DFT results

HgZnSSe [R3m], neutral Hg-on-S antisite, 28-atom cell; PBE+D3(BJ); calculated widest gap in the density of states around EF 0.540 eV; calculated energy gap between occupied and unoccupied states 0.540 eV
Tl3AsS3 [R3m, no. 160], Si_As, on 1 of 4 sublattice sites; DFT-PBEsol; calculated widest gap in the density of states around EF 0.655 eV; calculated energy gap between occupied and unoccupied states 0.000 eV
Ta2ScLuO8 [C2, no. 5], V_Ta (q = 0) (site 1 of 2), cell size N_atoms = 24; DFT-PBE; calculated widest gap in the density of states around EF 3.138 eV; calculated energy gap between occupied and unoccupied states 0.000 eV
ordered Al0.75In0.25N [P-43m, no. 215]; DFT-PBEsol; calculated widest gap in the density of states around EF 2.565 eV; calculated energy gap between occupied and unoccupied states 2.565 eV
FeOCl-type titanium nitride bromide, S_Br, 12.5% S substitution; SCAN (remark: doubtful: the moment doesn't fit the electron count, so bands are partly filled on this k-mesh); calculated widest gap in the density of states around EF 0.854 eV; calculated energy gap between occupied and unoccupied states 0.000 eV
magnesium metasilicate (MgSiO3) [C2/m, no. 12]; HSE06@PBE; calculated widest gap in the density of states around EF 6.705 eV; calculated energy gap between occupied and unoccupied states 6.705 eV; vs measured: MgSiO3 (enstatite, Pbca): band gap 8.8 eV (300 K, normal-incidence specular reflectance)
InAl3O6 [Cm], N substituting for O (site 4 of 6), 5.56% N; HSE06@PBE; calculated widest gap in the density of states around EF 2.759 eV; calculated energy gap between occupied and unoccupied states 1.613 eV; net spin magnetic moment per cell 1 μB; maximum atom-resolved spin moment 0.219 μB
Mo3WS7Te [P3m1, no. 156], H_i (q = 0), cell size N_atoms = 36; optB88-vdW; calculated widest gap in the density of states around EF 0.333 eV; calculated energy gap between occupied and unoccupied states 0.000 eV
aluminum selenide (Al2Se3) [R3, no. 146]; PBE0@PBE; calculated widest gap in the density of states around EF 2.915 eV; calculated energy gap between occupied and unoccupied states 2.915 eV; vs measured: Al2Se3 (wurtzite, P63mc): band gap 3.1 eV (298 K)
Al4N3P [Pm, no. 6], Si_N (site 1 of 3), (001) biaxial strain ε∥ = +1.5% (ordered-cell indexing), 1 of 12 sublattice sites; r2SCAN+rVV10 (remark: doubtful: the moment doesn't fit the electron count, so bands are partly filled on this k-mesh); calculated widest gap in the density of states around EF 1.107 eV; calculated energy gap between occupied and unoccupied states 0.000 eV
ordered WSe0.25Te1.75 [Cm, no. 8]; DFT (r2SCAN); calculated widest gap in the density of states around EF 0.941 eV; calculated energy gap between occupied and unoccupied states 0.941 eV
AlInO3 [P63/mmc, no. 194]; PBE0@PBE; calculated widest gap in the density of states around EF 4.734 eV; calculated energy gap between occupied and unoccupied states 4.734 eV